Calculated properties

Mn2Rh3Sb (P-3m1, no. 164), +1.5% biaxial strain in the (0001) plane by PBEsol → lattice constant a 4.406 Å, lattice constant c 5.303 Å, crystal density 10.06 g/cm3, mean nearest-neighbour distance 2.607 Å, shortest Mn–neighbor distance in the first coordination shell 2.585 Å, maximum first-shell Mn–neighbour separation r_max 3.129 Å
AsP3 (R3m, no. 160) by r²SCAN+D3(BJ) → lattice constant a 3.432 Å, lattice constant c 23.09 Å, crystal density 3.550 g/cm3, mean nearest-neighbour distance 2.317 Å, shortest P–neighbor distance in the first coordination shell 2.281 Å, maximum first-shell P–neighbour separation r_max 2.353 Å
SrLiSeF (P4/nmm) by PBEsol → lattice constant a 4.071 Å, lattice constant c 8.981 Å, crystal density 4.295 g/cm3, mean nearest-neighbour distance 2.507 Å
ZrTiZnGa (I-4m2, no. 119), -1.2% biaxial strain in the (001) plane by r²SCAN → lattice constant a 4.128 Å, lattice constant c 7.867 Å, crystal density 6.791 g/cm3, mean nearest-neighbour distance 2.851 Å, shortest Ga–neighbor distance in the first coordination shell 2.851 Å, maximum first-shell Ga–neighbour separation r_max 2.919 Å